Simulation summary

lanthanum indium oxide (LaInO3) (space group P2_1/m), neutral vacancy on the La sublattice, 30 atoms/cell by HISS (remark: doubtful) → theoretical largest E_g near the Fermi energy 2.205 eV
UB2 (space group P6/mmm), La substituting for U, 1 in 12 by PBEsol → N(E) within ~0.4 eV of E_F 0.963 states/eV per atom